Simulation summary

Q: What does PBEsol+D4 give for tetragonal CsRbAg2S2 (cesium rubidium silver sulfide) (space group P4mm, no. 99) (remark: doubtful)?
A: The mean electronic relative permittivity is 6.096 and the long-wavelength refractive index (mean over directions) is 2.469.

Task: estimate the PBEsol result for NaScPb2O6 (space group R3) (+1% biaxial strain in the (10-10) plane) (remark: doubtful).
Answer: mean electronic relative permittivity 6.465 and long-wavelength refractive index (mean over directions) 2.542

Q: What does PBEsol give for Ba2AlNbO6 (space group P4/mmm) (remark: doubtful)?
A: The mean electronic relative permittivity is 5.334 and the long-wavelength refractive index (mean over directions) is 2.310.

Task: estimate the r2SCAN result for monoclinic intermetallic CsK3Au2Bi2 (space group Pm, no. 6) (remark: doubtful).
Answer: mean electronic relative permittivity 7.699 and long-wavelength refractive index (mean over directions) 2.775

Task: estimate the r²SCAN+D3(BJ)-ATM result for cubic InTaO4 (indium tantalate) (space group F-43m, no. 216).
Answer: mean electronic relative permittivity 2.198, long-wavelength refractive index (mean over directions) 1.483 and birefringence (extraordinary less ordinary index) 0.000

Q: What does r2SCAN give for Rb2PdF2IBr (space group Pm) (remark: doubtful)?
A: The mean electronic relative permittivity is 3.140 and the long-wavelength refractive index (mean over directions) is 1.772.

Task: estimate the AM05 result for cubic AsCu6N (space group Fm-3m, no. 225) (remark: doubtful).
Answer: mean electronic relative permittivity 10.10 and long-wavelength refractive index (mean over directions) 3.179

Task: estimate the r2SCAN result for Bi2O2S (space group Pnnm) (at 12 GPa).
Answer: mean electronic relative permittivity 9.795 and long-wavelength refractive index (mean over directions) 3.130

Task: estimate the PBEsol result for KAlSe2 (space group C2).
Answer: mean electronic relative permittivity 3.642 and long-wavelength refractive index (mean over directions) 1.908

Task: estimate the PBEsol result for monoclinic HgTl2SnI4 (mercury thallium tin iodide) (space group C2/m, no. 12) (remark: doubtful).
Answer: mean electronic relative permittivity 8.429 and long-wavelength refractive index (mean over directions) 2.903

Task: estimate the PBEsol result for NaSbO2 (space group C2/c) (remark: doubtful).
Answer: mean electronic relative permittivity 4.662 and long-wavelength refractive index (mean over directions) 2.159

Task: estimate the PBEsol result for Ba3Mg3SbAs2H3 (space group R3).
Answer: mean electronic relative permittivity 8.943, long-wavelength refractive index (mean over directions) 2.990 and birefringence (extraordinary less ordinary index) -0.123

Task: estimate the r2SCAN result for rhombohedral BeHgMg2Se4 (beryllium mercury magnesium selenide) (space group R3m, no. 160) (remark: doubtful).
Answer: mean electronic relative permittivity 5.715 and long-wavelength refractive index (mean over directions) 2.391

Q: What does r²SCAN+D3(BJ) give for Ruddlesden-Popper F7K3Zn2 (ε_biax = +1.6% in the (100) plane)?
A: The mean electronic relative permittivity is 2.151 and the long-wavelength refractive index (mean over directions) is 1.467.

Task: estimate the PBEsol result for rhombohedral Al3BGaP5 (space group R3m, no. 160) (ε_biax = +2% in the (0001) plane) (remark: doubtful).
Answer: mean electronic relative permittivity 9.640 and long-wavelength refractive index (mean over directions) 3.105

Q: What does PBEsol give for triclinic BrHIK (space group P1, no. 1)?
A: The mean electronic relative permittivity is 2.845 and the long-wavelength refractive index (mean over directions) is 1.687.